Calculated properties

- Zr2Co2SnTe (space group #115): r2SCAN+rVV10 energy of formation -0.7 eV per atom
- ScIrSe3 (space group P21/c), no spin: r2SCAN+rVV10 shear modulus 46.1 GPa, Young's modulus 120 GPa
- ReOs2GaGe4 (space group #34), temperature: 300: Boltzmann equation in PET-MAD, on a structure that the potential relaxed and DFT didn't mean lattice thermal conductivity at 300 K by the Boltzmann equation in a learned potential 1.56 W/(m K), lattice thermal conductivity in its worst direction at 300 K by the Boltzmann equation in a learned potential 1.25 W/(m K), ratio of the best direction's lattice thermal conductivity to the worst's at 300 K by the Boltzmann equation in a learned potential 1.42, mean lattice thermal conductivity with one isotope of each element at 300 K by the Boltzmann equation in a learned potential 1.57 W/(m K), mean width of the phonons, as a share of their frequency, at 300 K by the Boltzmann equation in a learned potential 2.68 %, share of the lattice thermal conductivity that is tunnelling between modes at 300 K by the Boltzmann equation in a learned potential 30.26 %
- SrScO(BO3) (space group Pnma): r²SCAN net moment 0.0 μB per atom